Calculated properties

crystal	space group	system	theory	remark	result
monoclinic MoV3O8	Cm, No. 8	-	PBE+U	-	DOS near E_F (about ±0.4 eV) 0.313 states/eV per atom
orthorhombic VNb2TaO8	Cmm2, No. 35	under biaxial strain of -0.5% in the (001) plane	r2SCAN meta-GGA	-	DOS near E_F (about ±0.4 eV) 0.305 states/eV per atom; degree of spin polarisation around E_F 71.68 %; largest atomic spin magnetic moment 2.302 Bohr magnetons; energy difference ΔE with respect to the unstrained lattice 0.700 meV/atom; average of the two in-plane principal stresses (tension taken as positive) -1.733 GPa
WTa3Se4Te4	P3m1	-	DFT-LDA	doubtful	DOS near E_F (about ±0.4 eV) 0.601 states/eV per atom
monoclinic PtNiGe2	P21/c, No. 14	-3.6% strain along [001], no Poisson relaxation	DFT (PBEsol)	-	DOS near E_F (about ±0.4 eV) 0.300 states/eV per atom; energy difference ΔE with respect to the unstrained lattice 16.64 meV/atom; longitudinal stress in uniaxial tension (+) or compression (−) -10.54 GPa
orthorhombic Y2Ru2GeSi	Pmn21, No. 31	[100] axis strained uniaxially by +1%	DFT (PBE)	-	DOS near E_F (about ±0.4 eV) 0.665 states/eV per atom; energy difference ΔE with respect to the unstrained lattice 0.468 meV/atom; longitudinal stress in uniaxial tension (+) or compression (−) 0.894 GPa
trigonal HfZr2N3	P-3m1, No. 164	[11-20] axis strained uniaxially by +1%	r2SCAN meta-GGA	-	DOS near E_F (about ±0.4 eV) 0.248 states/eV per atom; energy difference ΔE with respect to the unstrained lattice 1.661 meV/atom; longitudinal stress in uniaxial tension (+) or compression (−) 4.523 GPa
trigonal Hf3V3Al6C10	P-3m1, No. 164	under biaxial strain of -1.5% in the (0001) plane	DFT (PBEsol)	-	DOS near E_F (about ±0.4 eV) 0.231 states/eV per atom; energy difference ΔE with respect to the unstrained lattice 8.384 meV/atom; average of the two in-plane principal stresses (tension taken as positive) -8.255 GPa
rhombohedral WMo3O8	R-3, No. 148	-	LAK	-	DOS near E_F (about ±0.4 eV) 0.200 states/eV per atom; degree of spin polarisation around E_F 98.98 %; largest atomic spin magnetic moment 2.121 Bohr magnetons
tetragonal Sr3HfRuO7	I4mm, No. 107	-	r2SCAN meta-GGA	-	DOS near E_F (about ±0.4 eV) 0.177 states/eV per atom; degree of spin polarisation around E_F -81.20 %; largest atomic spin magnetic moment 1.599 Bohr magnetons
cubic Ag3CdNiSe4	P-43m, No. 215	AFM, alternating (111) planes	RPBE	-	DOS near E_F (about ±0.4 eV) 0.764 states/eV per atom; largest atomic spin magnetic moment 0.990 Bohr magnetons
hexagonal LuFe6Ge3Si3	P-6m2, No. 187	[0001] axis strained uniaxially by +2.4%	LDA (VWN)	-	DOS near E_F (about ±0.4 eV) 0.833 states/eV per atom; degree of spin polarisation around E_F -44.15 %; largest atomic spin magnetic moment 1.238 Bohr magnetons
Fe3C	Pnma	-2.4% biaxial strain in the (001) plane	PW91	-	DOS near E_F (about ±0.4 eV) 1.016 states/eV per atom; degree of spin polarisation around E_F -1.76 %; largest atomic spin magnetic moment 1.716 Bohr magnetons
AlB5Sb6	P-6m2	-	PBE+D3(BJ)	doubtful	DOS near E_F (about ±0.4 eV) 0.315 states/eV per atom
orthorhombic Fe6Co5Ni	Cmmm, No. 65	under biaxial strain of +0.5% in the (001) plane	r2SCAN meta-GGA	-	DOS near E_F (about ±0.4 eV) 0.617 states/eV per atom; degree of spin polarisation around E_F -56.60 %; largest atomic spin magnetic moment 3.101 Bohr magnetons; energy difference ΔE with respect to the unstrained lattice 0.363 meV/atom; average of the two in-plane principal stresses (tension taken as positive) 1.163 GPa
orthorhombic ZrNbTi2O8	C222, No. 21	under biaxial strain of +1.6% in the (010) plane	DFT (PBE)	doubtful: the average over energy may be far from the value at the Fermi level itself, and can even change the other way	DOS near E_F (about ±0.4 eV) 0.351 states/eV per atom
monoclinic Si6C5Ge	Cm, No. 8	+1% biaxial strain in (001), no Poisson relaxation	DFT (PBE)	-	DOS near E_F (about ±0.4 eV) 0.097 states/eV per atom; energy difference ΔE with respect to the unstrained lattice 3.001 meV/atom; average of the two in-plane principal stresses (tension taken as positive) 4.140 GPa